Calculated properties

strontium palladium arsenide SrPdAs (#194), (11-20) facet, thickness t = 8.5 Å
functional: BLYP
remark: doubtful: it includes the strain energy of another functional's geometry
surface energy per unit area: 0.66 J/m2

ruthenium palladium silicide Ru4PdSi5 (#123), (110) facet, thickness t = 4.1 Å
functional: r²SCAN
surface energy per unit area: 1.53 J/m2

ordered In0.75Ga0.25N(11-20) surface (#166), thickness t = 6.4 Å
functional: optPBE-vdW
remark: doubtful: it includes the strain energy of another functional's geometry
surface energy per unit area: 1.35 J/m2

Cr-Pd compound CrPd8 (#139), (100) facet, thickness t = 8.2 Å
functional: HSE
remark: not the ground state; doubtful: it includes the strain energy of another functional's geometry
surface energy per unit area: 1.56 J/m2

Si3CSn2 (Cm), (010) surface, 3.8 Å film
functional: r²SCAN
surface energy per unit area: 0.83 J/m2

Ca-Ni-Ga compound CaNiGa4 (#51), (001) facet, thickness t = 13.6 Å
functional: r²SCAN
surface energy per unit area: 0.75 J/m2

Ti-Mo compound Ti2Mo3 (#166), (11-20) facet, thickness t = 6.6 Å
functional: HSE
remark: doubtful: it includes the strain energy of another functional's geometry
surface energy per unit area: 2.65 J/m2

Br1 N3 Pb1(010) surface (#62), thickness t = 8.4 Å
functional: r2SCAN+rVV10
surface energy per unit area: 0.28 J/m2

cesium manganese vanadium chloride CsMnVCl6 (#149), (11-20) facet, thickness t = 12.6 Å
functional: r²SCAN
remark: doubtful: the reference from which the result counts may be unsound
surface energy per unit area: 0.10 J/m2

potassium mercury telluride K2HgTe2 (#12), (010) facet, thickness t = 10.6 Å
functional: HSE
surface energy per unit area: 0.11 J/m2

molybdenum cobalt nickel silicide Mo2CoNiSi2 (#160), (11-20) facet, thickness t = 7.7 Å
functional: r2SCAN+rVV10
surface energy per unit area: 2.21 J/m2

Mg-La-Cu compound MgLa2Cu2 (#127), (101) facet, thickness t = 5.2 Å
functional: optPBE-vdW
remark: doubtful: it includes the strain energy of another functional's geometry
surface energy per unit area: 1.05 J/m2

sodium palladium hydride Na2PdH6 (#225), (111) facet, thickness t = 16.7 Å
functional: GGA-PBEsol
surface energy per unit area: 0.19 J/m2

Zn-Ir-Sn compound ZnIr2Sn2 (#164), (0001) facet, thickness t = 11.0 Å
functional: HSE
remark: doubtful: it includes the strain energy of another functional's geometry
surface energy per unit area: 0.82 J/m2

diyttrium triselenide(010) surface (#15), thickness t = 18.0 Å
functional: GGA-PBEsol
surface energy per unit area: 0.49 J/m2

praseodymium aluminum hydride PrAlH6 (#166), (11-20) facet, thickness t = 9.4 Å
functional: GGA-PBEsol
surface energy per unit area: 0.59 J/m2

lanthanum tin selenide LaSnSe (#129), (100) facet, thickness t = 12.5 Å
functional: PET-OMat-S (machine-learned potential)
surface energy per unit area: 0.78 J/m2

potassium manganese iodide K2MnI5 (#107), (100) facet, thickness t = 4.2 Å
functional: r²SCAN
surface energy per unit area: 0.11 J/m2

Pd-Au-In compound PdAu6In2 (#12), (010) facet, thickness t = 4.1 Å
functional: SevenNet-l3i5 (machine-learned potential)
remark: doubtful: the cells may differ in a second way, such as a distortion that only some of them made, so their differences needn't come from the stated change
surface energy per unit area: 0.76 J/m2

MgBeSe2 (P3m1), (11-20) surface, 11.6 Å film
functional: SevenNet-l3i5 (machine-learned potential)
surface energy per unit area: 0.24 J/m2

BaPdAs (P-6m2), (11-20) surface, 4.3 Å film
functional: r2SCAN+SOC
surface energy per unit area: 0.82 J/m2

titanium niobium carbide TiNb2C (#194), (10-10) facet, thickness t = 8.0 Å
functional: HSE
remark: doubtful: it includes the strain energy of another functional's geometry
surface energy per unit area: 2.75 J/m2

iron oxide Fe5O8 (#12), (100) facet, thickness t = 9.5 Å
functional: GGA-PBEsol
surface energy per unit area: 0.93 J/m2

GaAlS2Se (Cm), (010) surface, 9.3 Å film
functional: HSE
remark: doubtful: the cells may differ in a second way, such as a distortion that only some of them made, so their differences needn't come from the stated change
surface energy per unit area: 0.42 J/m2